Computed values

Task: estimate the PBEsol on HSE06 geometries result for Ni on Si's site in zinc-blende SiGe (space group F-43m) (an ordered alloy, charge +1, spin 1/2, about C3v symmetry, nucleus: Ge with 1 Ni at 2.34 Å and 3 Si at 2.39 to 2.43 Å, 2.34 Å from the atom with the most spin, mean of 3 alike) (remark: sensitive to the k-mesh).
Answer: spin density integrated over the atom's Voronoi cell 0.028 electrons

Task: estimate the binary-encounter-Bethe (BEB) theory on G0W0 levels//ωB97X-D3(BJ) result for gaseous Fe(CO)4 (name: tetracarbonyliron) (remark: not checked against measurements; a ground state's spin is unsure).
Answer: Maxwellian electron-impact ionization rate coefficient at Te = 2 eV 4.9e-16 m³/s, Maxwellian electron-impact ionization rate coefficient at Te = 3 eV 3e-15 m³/s, Maxwellian electron-impact ionization rate coefficient at Te = 5 eV 1.7e-14 m³/s and Maxwellian electron-impact ionization rate coefficient at Te = 10 eV 9.2e-14 m³/s

Task: estimate the r2SCAN+rVV10 result for perovskite BaTiO3 where K substitutes for 1 Ba and Nb substitutes for 1 Ti, per 8 formula units (single SQS, zero stress, space group Cm) (remark: not checked against measurements).
Answer: average length of the bonds to niobium 1.992 Å, minimum Nb bond distance d_min 1.923 Å, CN_eff(Nb) 5.9, greatest distance of any Nb atom from its ideal site 0.10 Å and greatest distance of any O atom from its ideal site 0.05 Å

Task: estimate the HSE06 on r2SCAN geometries result for an In atom (bonded to 5 O; to 6 O without the defect; 3.81 Å from the defect) at an O vacancy holding two H (charge 0; as two H on metals; the missing O was bonded to 3 In and 1 Ga; nearest metals In at 1.9 Å, In at 2.1 Å, Ga at 2.4 Å, In at 2.5 Å and In at 3.9 Å) in amorphous indium-gallium oxide (1:1 In:Ga) (remark: such values missed their lab check, which had only other elements; a learned potential made the glass).
Answer: QCC C_Q for In-115 393 MHz

Task: estimate the r2SCAN result for an O atom (bonded to 2 In, 1 Ga and 1 Zn; 3.01 Å from the defect) at an O vacancy (charge 0; the missing O was bonded to 2 In and 2 Ga; nearest metals Ga at 1.6 Å, In at 1.8 Å, In at 2.5 Å, Ga at 2.8 Å and Zn at 2.9 Å) in amorphous In-Ga-Zn oxide (In:Ga:Zn = 2:3:1) (remark: such values missed their lab check; a learned potential made the glass; the sign means little, as η is near 1).
Answer: nuclear quadrupole coupling constant C_Q of ¹⁷O -2.31 MHz and quadrupole asymmetry parameter η 0.97

Q: What does r2SCAN give for migration of the vanadium interstitial in W2N (space group I41/amd, no. 141) (remark: not checked against measurements; the host's order may not be its lowest; the ideal crystal is unstable in this method)?
A: The energy barrier for migration parallel to [010] is 0.18 eV, the migration energy for three-dimensional diffusion is 0.62 eV and the dissolution energy of V at the rate-limiting saddle point (reference: bulk vanadium) is 6.33 eV.

Task: estimate the optB88-vdW//rev-vdW-DF2 result for the reaction Si2Cl6* → 2 SiCl3* on Si-terminated C54-TiSi2(111) precovered with 8.8 CH3 per nm² (1.36 nm² cell) (remark: the same calculation in rev-vdW-DF2 missed its lab check on clean surfaces' barriers; the surface itself rearranges; the layer rearranges into a higher form than its reference, and a lower one may exist; may include a further rebuilding of the surface; only an estimate, as no saddle converged; the clean surface's value is doubtful).
Answer: difference in gas-referenced transition-state energy between the covered and clean surfaces (covered − clean) 3.98 eV

Q: What does r2SCAN on r2SCAN+rVV10 geometries give for the reaction W-O + HBr → W-Br + H-O of one molecule with one W-O bond in WO3 (amorphous) (at one 1.7 Å bond picked for a low transition state, with the attacked W bonded to 4 O, and the leaving O to 1 W) (remark: the same calculation in r2SCAN+rVV10 missed its lab check on reaction energies; a learned potential made the glass; other bonds change too; its cells are open ones, with large voids; the search is unsure in glasses with a metal; the molecule splits at another bond first; the attacked bond doesn't fully break)?
A: The reaction energy relative to the gas-phase molecule and the pristine glass (negative = exothermic) is -0.99 eV.

Q: What does LDA + Kubo-Greenwood on PBEsol geometries give for a random distribution of In on the Mo sublattice of Mo (space group Im-3m, no. 229) (c = 12.0/100 per lattice site, no phonons, direction-averaged)?
A: The residual resistivity ρ0 is 87.8 micro-ohm cm and the concentration-normalised residual resistivity of the defects is 7.3 μΩ cm per % of sites.

Q: What does r2SCAN give for a Ga atom (neighbours O at 1.84, 1.88 and 1.92 Å; H at 1.53 Å; nearest metal In at 3.15 Å; 1.53 Å from the defect) at an O vacancy holding two H (charge 0; as two H on metals; the missing O was bonded to 1 In and 2 Ga; nearest metals Ga at 2.0 Å, Ga at 2.1 Å, In at 2.4 Å, In at 2.9 Å and Ga at 3.6 Å) in amorphous indium-gallium oxide (2:1 In:Ga) (remark: not checked against measurements; a learned potential made the glass; with the core hole its sign may differ)?
A: The initial-state Ga 1s core-level binding energy shift relative to the Ga average in the defect-free film is 0.10 eV and the defect-induced initial-state shift in the Ga 1s binding energy of the same atom is -0.08 eV.

Q: What does r2SCAN with a full core hole give for an O atom (neighbours Ga at 1.81 Å (which has 4 O), Zn at 1.91 Å (4 O), Zn at 1.96 Å (4 O); 2.28 Å from the defect) at an O vacancy (charge +2; the missing O was bonded to 2 Ga and 1 Zn; nearest metals Ga at 2.0 Å, Ga at 2.1 Å, Zn at 2.1 Å, Ga at 2.2 Å and Ga at 3.2 Å) in amorphous gallium-zinc oxide (1:1 Ga:Zn) (remark: such values missed their lab check; a learned potential made the glass; includes a lasting rearrangement of the glass)?
A: The E_onset(with defect) − E_onset(without defect) for the same atom's O K-edge absorption is -0.98 eV and the shift of the intensity-weighted mean energy of the O K-edge absorption vs. the same atom with the defect absent is 0.12 eV.

Task: estimate the HSE06 on r2SCAN geometries result for a single interstitial Ir atom in a-TiSi2O6 (net charge +1, mean of the cells) (remark: not checked against measurements; a learned potential made the glass; a lower path may be missing).
Answer: migration energy barrier to a distance of 10 Å, referenced to the lowest site 2.25 eV

Q: What does BEEF-vdW on rev-vdW-DF2 geometries give for an ordered monolayer of C6H6O (R-OH → RO* + ½ H2, R = phenyl) on bare (100)-oriented TiN surface (Γ = 4.48 molecules nm⁻², 2/cell) (remark: not checked against measurements)?
A: The monolayer formation energy per molecule from the uncoated substrate and the vapor (negative values favorable) is -1.41 eV and the substrate workfunction (WF) before SAM deposition is 3.14 eV.

Task: estimate the ωB97M-V/SMD//B3LYP-D4 with 12 explicit outer waters result for [Nb(C6H4O2)(C6H5O2)(OH)2(H2O)] in aqueous solution (octahedral, singlet, ligand bound by 3 phenolic O, protonated at phenolic O; ligand, in any protonation state: catecholate).
Answer: total IAO charge on the outer water molecules 0.21 e

Q: What does HSE06 give for interstitial hydrogen near the SiO2/Si(001) heterointerface (interface 1, 1.2 Å deep in Si, 2 bonded Si neighbours when charged +1, 1 when charged -1) (remark: one site in one model; this method missed its lab check)?
A: The spacing of the (q/q−1) and (q+1/q) charge transition levels, U_eff = ε(q/q−1) − ε(q+1/q), at q = 0 is -0.14 eV.

Q: What does r2SCAN+rVV10 give for a non-defective Al-O bond near the Al2O3-on-Si(001) interface (1.8 Å into the amorphous Al2O3 from interface 1, the upper (001) face of Si against Al2O3, total charge 0, reaction: Al-O + H2O → Al-OH + H-O) (remark: one path at one site in one model; an end point may not be fully relaxed; the path dips below its start; not checked against measurements)?
A: The EIS − E(site⁰) − E(H2O, gas) is -0.34 eV.

Task: estimate the r2SCAN ΔSCF on r2SCAN+rVV10 geometries result for an N atom (in C8H24N4Ta; bonded to 2 C and Ta; one of 2 alike) of reacted Ta(NMe2)5 (split into C8H24N4Ta (on Ni and Si) and C2H6N (on Ni and Si)) on clean (010)-oriented NiSi surface (Pnma convention, b shorter than a and c) (at a coverage of 0.44/nm²) (remark: not checked against measurements; the thin slab distorts; the surface is metastable, as it has a lower form; other products may be lower).
Answer: initial-state part of the N 1s shift (relative to N bonded to 2 C and Ta in gaseous Ta(NMe2)5, a mean over 5 such atoms, after adding the adsorbate-free surface's work function) 2.04 eV

Q: What does r2SCAN give for cubic zinc-blende ZnO with 25% of the cations substituted by Li and 25% by Al (unstressed, disorder represented by a single Zn24Li12Al12O48 quasirandom cell) (remark: not checked against measurements)?
A: The lattice constant a is 4.445 Å.

Q: What does LAK on r2SCAN geometries give for a Ga atom (bonded to 4 O; 3.85 Å from the defect) at an O vacancy (charge +2; the missing O was bonded to 3 Ga; nearest metals Ga at 1.8 Å, Ga at 2.1 Å, Ga at 2.8 Å, In at 3.1 Å and Ga at 3.5 Å) in amorphous In-Ga oxide (In:Ga = 1:2) (remark: such values missed their lab check; a learned potential made the glass)?
A: The ⁷¹Ga NMR quadrupolar coupling parameter C_Q is -19.5 MHz.

Task: estimate the r2SCAN result for a nearest-neighbor Si_Y–N_O pair in cubic Y2O3 (space group Ia-3, no. 206) (charge +1, C1 symmetry, atom: the defect's N, with 1 Si, 3 Y and 8 O as neighbours).
Answer: largest principal self-force constant with all other atoms frozen 20.3 eV/Å², on-site force constant along the intermediate principal axis (all other atoms fixed) 5.85 eV/Å² and on-site IFC (softest axis, other atoms fixed) 4.81 eV/Å²

Task: estimate the HISS + transition-state theory with a kT/h prefactor result for oxygen vacancy near the Al2SiO5/GaN(0001) interface (0.8 Å into the amorphous Al2SiO5 from interface 1, the Ga face, (0001), of GaN against Al2SiO5, total charge 0, reaction: the O vacancy + H2 → 2 H on its cations) (remark: one path at one site in one model; the reactants have a lower arrangement; not checked against measurements).
Answer: log10 of the forward rate constant (s⁻¹) from the ZPE-corrected barrier at 125 °C 8.9 and log10 of the forward rate constant (s⁻¹) from the ZPE-corrected barrier at 400 °C 10.7

Task: estimate the PBEsol result for the band of the O-H stretch of hydrogen-bonded OH bonded to two Hf (one mode per cell) at the reacting site after the step O-H* + RuCp2 → O-Ru(C5H5)* + CpH on hydroxylated monoclinic HfO2(-111), with 2.3 terminal OH and 2.3 bridging OH per nm² (1.3 nm² cell) (remark: the product may have lower forms).
Answer: d_avg of the bonds involved in the stretching mode 1.021 Å

Q: What does r2SCAN+rVV10 give for the band of the rock of SiH2 bonded to C and Ge (mixed with the rock of CH3 bonded to Si; one mode per cell) at the reacting site after the step SiH3CH3(g) → SiH2CH3* + H* (at neighbouring atoms of two dimers in one row (bare Ge and bare Ge)) on clean, 2×1-reconstructed (001) face of silicon (cell area 2.4 nm²) (remark: not checked against measurements; the product may have lower forms)?
A: The IR band intensity per simulation cell (electric field along the surface normal) is 0.0 km/mol.

Task: estimate the r2SCAN+rVV10 result for interstitial N in rock-salt PbSe (space group Fm-3m).
Answer: r_min(N–Se), charge state q = -1 1.87 Å